* Zr2Ni2Si3 (space group No. 63): r2SCAN meta-GGA number of electrons in occupied 4d states per Zr atom 3.3, centroid of the occupied Zr 4d PDOS (E_F = 0) -3.03 eV, number of electrons in occupied 3d states per Ni atom 8.9, centroid of the occupied Ni 3d PDOS (E_F = 0) -2.53 eV, number of electrons in occupied 3p states per Si atom 3.0, centroid of the occupied Si 3p PDOS (E_F = 0) -4.25 eV
* Mn2TaSi (space group Fm-3m): r2SCAN meta-GGA number of electrons in occupied 3d states per Mn atom 6.1, centroid of the occupied Mn 3d PDOS (E_F = 0) -1.83 eV, number of electrons in occupied 5d states per Ta atom 4.1, centroid of the occupied Ta 5d PDOS (E_F = 0) -3.15 eV, number of electrons in occupied 3p states per Si atom 3.0, centroid of the occupied Si 3p PDOS (E_F = 0) -4.50 eV
* barium silicofluoride (space group No. 166): r2SCAN meta-GGA number of electrons in occupied 5p states per Ba atom 6.0, occupied Ba 5p band centre relative to the VBM -8.67 eV, number of electrons in occupied 3p states per Si atom 0.6, occupied Si 3p band centre relative to the VBM -4.26 eV, number of electrons in occupied 2p states per F atom 5.7, occupied F 2p band centre relative to the VBM -2.14 eV
* InAl2CrSe6 (space group No. 15): r2SCAN meta-GGA number of electrons in occupied 4p states per Se atom 4.6, occupied Se 4p band centre relative to the VBM -2.59 eV
* HfRhPt (space group No. 194): r2SCAN meta-GGA number of electrons in occupied 5d states per Hf atom 2.8, centroid of the occupied Hf 5d PDOS (E_F = 0) -3.46 eV, number of electrons in occupied 4d states per Rh atom 8.4, centroid of the occupied Rh 4d PDOS (E_F = 0) -2.80 eV, number of electrons in occupied 5d states per Pt atom 8.9, centroid of the occupied Pt 5d PDOS (E_F = 0) -3.79 eV
* RbBeCl3 (space group No. 36): r2SCAN+rVV10 number of electrons in occupied 4p states per Rb atom 6.0, occupied Rb 4p band centre relative to the VBM -8.48 eV, number of electrons in occupied 3p states per Cl atom 5.5, occupied Cl 3p band centre relative to the VBM -1.41 eV
* C6H5N5 (space group No. 9): r2SCAN+rVV10 number of electrons in occupied 2p states per C atom 2.8, occupied C 2p band centre relative to the VBM -4.82 eV, number of electrons in occupied 1s states per H atom 0.7, occupied H 1s band centre relative to the VBM -5.89 eV, number of electrons in occupied 2p states per N atom 3.4, occupied N 2p band centre relative to the VBM -3.61 eV
* RbTlPaBr6 (space group No. 163): r2SCAN+rVV10 number of electrons in occupied 4p states per Rb atom 6.0, occupied Rb 4p band centre relative to the VBM -11.24 eV, number of electrons in occupied 6s states per Tl atom 2.0, occupied Tl 6s band centre relative to the VBM -5.19 eV, number of electrons in occupied 6p states per Tl atom 0.7, number of electrons in occupied 6d states per Pa atom 2.2
* Ca4Al (space group No. 72): r2SCAN meta-GGA number of electrons in occupied 3p states per Al atom 3.3, centroid of the occupied Al 3p PDOS (E_F = 0) -1.32 eV
* TiMnAs (space group No. 189): r2SCAN meta-GGA number of electrons in occupied 3d states per Ti atom 3.1, centroid of the occupied Ti 3d PDOS (E_F = 0) -1.95 eV, number of electrons in occupied 3d states per Mn atom 5.8, centroid of the occupied Mn 3d PDOS (E_F = 0) -2.48 eV, number of electrons in occupied 4s states per As atom 1.5, centroid of the occupied As 4s PDOS (E_F = 0) -12.48 eV
* LaCrAsO (space group No. 129): r2SCAN meta-GGA number of electrons in occupied 4s states per As atom 1.6, centroid of the occupied As 4s PDOS (E_F = 0) -10.93 eV, number of electrons in occupied 4p states per As atom 3.9, centroid of the occupied As 4p PDOS (E_F = 0) -2.88 eV, number of electrons in occupied 2p states per O atom 4.7, centroid of the occupied O 2p PDOS (E_F = 0) -3.76 eV
* TbNi3Ga2 (space group No. 191): r2SCAN meta-GGA number of electrons in occupied 4p states per Ga atom 2.4, centroid of the occupied Ga 4p PDOS (E_F = 0) -3.75 eV
* Fr2K4Zn2O5 (space group No. 12): r2SCAN meta-GGA number of electrons in occupied 3p states per K atom 6.0, occupied K 3p band centre relative to the VBM -13.06 eV, number of electrons in occupied 3d states per Zn atom 9.9, occupied Zn 3d band centre relative to the VBM -5.17 eV, number of electrons in occupied 2p states per O atom 5.4, occupied O 2p band centre relative to the VBM -1.22 eV
* NaCuS2 (space group No. 58): r2SCAN meta-GGA number of electrons in occupied 3d states per Cu atom 9.5, occupied Cu 3d band centre relative to the VBM -2.90 eV, number of electrons in occupied 3p states per S atom 4.8, occupied S 3p band centre relative to the VBM -2.18 eV
* YMo2Fe10 (space group Immm): r2SCAN meta-GGA number of electrons in occupied 4d states per Y atom 2.3, centroid of the occupied Y 4d PDOS (E_F = 0) -2.46 eV, number of electrons in occupied 4d states per Mo atom 5.4, centroid of the occupied Mo 4d PDOS (E_F = 0) -2.73 eV, number of electrons in occupied 3d states per Fe atom 6.7, centroid of the occupied Fe 3d PDOS (E_F = 0) -2.60 eV
* yttrium indate (space group No. 194): r2SCAN meta-GGA number of electrons in occupied 2p states per O atom 5.0, occupied O 2p band centre relative to the VBM -1.63 eV